Calculated properties

Y3ThN4 (Cmmm) by r²SCAN (remark: the crystal is unstable) -> energy given off on taking up solid Cu 0.11 eV per Cu atom
In0.6875Al0.25Ga0.0625Sb/In0.5Al0.25Ga0.25Sb on InSb(001) by HSE06+SOC -> electron barrier from the first layer into the second -0.0384 eV, hole barrier from the first layer into the second -0.0653 eV, theoretical first layer's gap 0.320 eV, theoretical second layer's gap 0.217 eV
Fm-3m Au(111) on Fd-3m MgSc2S4(110) by r2SCAN+rVV10 with HSE06 band edges (remark: this method failed a lab check: a barrier's change between two metals on one substrate) -> electron barrier 0.699 eV, hole barrier 1.91 eV
cubic aluminum(100)/tungsten(100) (Im-3m) interface by r2SCAN+rVV10 -> work of separation 4.85 J/m², shortest distance across 2.64 Å, contact potential -0.0540 eV
GaSb/In0.3125Al0.6875As0.5625Sb0.4375 on GaSb(001) by HSE06+SOC -> electron barrier from the first layer into the second 0.0700 eV, hole barrier from the first layer into the second 0.526 eV, theoretical first layer's gap 0.589 eV, theoretical second layer's gap 1.19 eV
nickel monoaluminide (110)/BaO-terminated barium zirconate (001) (cubic perovskite structure) stack by r2SCAN+rVV10 (remark: this method failed a lab check: a work of adhesion's change between two substrates) -> work of separation 0.860 J/m², work of adhesion (at most twice the metal's surface energy) 0.864 J/m², contact angle 125 degrees
cubic VRh₃(100)/cubic SiGe(110) interface, coincidence cell 2 by r2SCAN+rVV10 -> shortest distance across 2.32 Å, interface dipole -0.247 eV
amorphous Al0.5In0.5O0.91N0.39 on GaN by r2SCAN with hybrid band edges (remark: a learned potential made the glass; this method failed a lab check: barrier for electrons) -> electron barrier -0.626 eV
orthorhombic zirconium monosilicide (010)/cubic germanium telluride (100) interface by r2SCAN+rVV10 -> shortest distance across 2.54 Å, interface dipole 0.129 eV
cubic germanium(110) covered by orthorhombic neodymium scandate (100) by r2SCAN+rVV10 with HSE06 band edges (remark: 4f levels left out) -> valence offset (film less substrate) -3.84 eV, conduction offset (film less substrate) 1.60 eV
cubic sodium(110)/tetragonal titanium aluminide (110) interface, coincidence cell 4 by r2SCAN+rVV10 -> work of separation 0.998 J/m², shortest distance across 2.96 Å, contact potential -1.19 eV
cubic LaZn(110)/cubic cadmium sulfide (110) interface by r2SCAN+rVV10 -> shortest distance across 2.55 Å, interface dipole -1.27 eV
F-43m InSb(110) on Amm2 BaTiO3(010) by r2SCAN+rVV10 -> work of separation 0.600 J/m², shortest distance across 2.14 Å, interface dipole 0.651 eV
cubic rubidium hexachlorostannate (111) covered by cubic lead(111) by r2SCAN+rVV10 with HSE06 band edges (remark: this method failed a lab check: a barrier's change between two metals on one substrate) -> electron barrier 0.229 eV, hole barrier 3.55 eV
P-4m2 AlInP2(112) [zincblende (110)] on I-42d CuGaSe2(110), fit 2 by r2SCAN+rVV10 -> work of separation 1.55 J/m², shortest distance across 2.21 Å, interface dipole -0.119 eV
Pm-3m HoHg(100) on Fm-3m KBr(100) by r2SCAN+rVV10 (remark: this method failed a lab check: work of separation) -> work of separation 0.354 J/m²
cubic calcium selenide (100)/trigonal Ag₂BaS₂(10-11) interface by r2SCAN+rVV10 -> work of separation 0.735 J/m², shortest distance across 2.70 Å, interface dipole 0.330 eV
tetragonal tungsten monoboride (001)/rhombohedral IGZO(11-20) interface by r2SCAN+rVV10 (remark: this method failed a lab check: work of separation) -> work of separation 1.96 J/m²
tetragonal Ca₄P₂O(110)/cubic beryllium telluride (110) interface by r2SCAN+rVV10 -> work of separation 0.703 J/m², shortest distance across 2.03 Å, interface dipole -2.04 eV
tetragonal XeIF₇(001) covered by cubic lutetium monosulfide (100) by r2SCAN+rVV10 with HSE06 band edges (remark: this method failed a lab check: a barrier's change between two metals on one substrate) -> electron barrier 1.31 eV, hole barrier 3.38 eV
cubic indium phosphide (111)B/rhombohedral antimony telluride (0001) interface by r2SCAN+rVV10 -> work of separation 0.393 J/m², shortest distance across 3.23 Å, interface dipole 0.310 eV
Fm-3m ZrN(100) on Pna21 CdP2(010) by r2SCAN+rVV10 (remark: this method failed a lab check: work of separation) -> work of separation 1.22 J/m²
Ba6Ga2O8(O2) (I4/m) by r²SCAN (remark: the crystal is unstable) -> energy given off on taking up solid Ni 3.15 eV per Ni atom
Pm-3m LaSn3(100) on P42/mnm SnO2(100) by r2SCAN+rVV10 (remark: this method failed a lab check: work of separation) -> work of separation 1.89 J/m²